Crystal & Symmetry & System & Functional & Remark & Formation energy [eV] \\
\hline
MgSnO2 & Aem2 & neutral Mg vacancy, 32-atom cell, from the pure elements & PET-MAD-S 1.6+D3(BJ) (machine-learned potential) & - & 4.60 \\
BaScIrO6 & P312 & neutral Sc interstitial, 27-atom cell, from the pure elements & DFT-PBEsol & - & -7.89 \\
Si$_5$CGe$_4$ & I$\bar{4}$ & neutral Si-on-Ge antisite, 40-atom cell, from the pure elements & DFT-PBEsol & - & -0.04 \\
Sr$_3$YZn$_4$ & P4/mmm & neutral Zn vacancy (8-fold site), 32-atom cell, from the pure elements & DFT (r2SCAN) & - & 0.52 \\
MgZn2SeTe2 & P3m1 & neutral Zn interstitial, 24-atom cell, from the pure elements & LAK & doubtful: it includes the strain energy of another functional's geometry & 2.78 \\
ordered Mg$_{0.5}$Zn$_{0.5}$Pd & I4/mmm & neutral Pd vacancy, 32-atom cell, from the pure elements & DFT-PBEsol & - & 1.75 \\
NbPd$_{14}$Au & P4/mmm & neutral Au-on-Pd antisite (site 2 of 5), 32-atom cell, from the pure elements & hybrid DFT (HSE06) & doubtful: it includes the strain energy of another functional's geometry & -0.22 \\
Sc2Rh4ZnGa & P4/mmm & neutral Ga vacancy, 32-atom cell, from the pure elements & DFT-PBEsol & - & 4.18 \\
TaNb5C3 & R3 & neutral Nb-on-Ta antisite, 36-atom cell, from the pure elements & DFT-PBEsol & - & 0.18 \\
Fe$_3$Ga & Pm$\bar{3}$n & neutral Ga vacancy, 32-atom cell, Ga-rich & r2SCAN+rVV10 & - & 3.36 \\
Ta2MoN3 & P-6m2 & neutral Mo-on-Ta antisite, 24-atom cell, from the pure elements & BEEF-vdW & - & 1.40 \\
GeSi$_4$C$_2$ & Cm & neutral Si vacancy (site 7 of 8), 42-atom cell, from the pure elements & hybrid DFT (HSE06) & doubtful: it includes the strain energy of another functional's geometry & 1.94 \\
Zr$_5$TaGe$_4$ & P4/m & neutral Zr vacancy (6-fold site), 30-atom cell, from the pure elements & DFT (r2SCAN) & - & 3.88 \\
Zr$_4$NbCN$_4$ & Cm & neutral native N interstitial, 30-atom cell, from the pure elements & PET-MAD-S 1.6 (machine-learned potential) & - & 2.06 \\
MgZr$_2$Sn & I4/mmm & neutral Zr-on-Mg antisite, 36-atom cell, from the pure elements & DFT-PBEsol & - & -0.21 \\
MgLa$_2$Pd$_2$ & P4/mbm & neutral Pd vacancy, 30-atom cell, from the pure elements & DFT (r2SCAN) & - & 1.77 \\
Ga$_6$PSb$_5$ & P3m1 & neutral native Sb interstitial, 36-atom cell, from the pure elements & vdW-DF2 & doubtful: it includes the strain energy of another functional's geometry & 3.12 \\
ordered Ta$_{0.25}$Nb$_{0.75}$N & Amm2 & neutral N vacancy (next to 4 Nb and 2 Ta), 24-atom cell, from the pure elements & rev-vdW-DF2 & doubtful: it includes the strain energy of another functional's geometry & 4.89 \\
W$_3$MoS$_6$Se$_2$ & P$\bar{6}$m2 & neutral Se vacancy, 36-atom cell, from the pure elements & PET-OMat-S (machine-learned potential) & doubtful: it includes the strain energy of another functional's geometry & 2.53 \\
In5Al2Sb7 & P1 & neutral In vacancy (site 3 of 3), 42-atom cell, from the pure elements & DFT-PBEsol & doubtful & 2.26 \\
SrRhAs & P6$_3$/mmc & neutral native As interstitial, 24-atom cell, from the pure elements & SCAN+rVV10 & doubtful: it includes the strain energy of another functional's geometry & 0.34 \\
Mg$_2$BiO$_4$ & I4$_1$/amd & neutral Bi vacancy, 28-atom cell, from the pure elements & DFT (r2SCAN) & - & 7.39 \\
Ba$_2$AgZn$_3$In$_4$ & P$\bar{4}$m2 & neutral In-on-Zn antisite (5-fold site), 30-atom cell, from the pure elements & PET-MAD-S 1.6 (machine-learned potential) & - & -0.29 \\
LuFe$_4$Cu$_3$O$_{12}$ & Im$\bar{3}$ & neutral O vacancy, 40-atom cell, from the pure elements & DFT-PBEsol & doubtful & 2.64 \\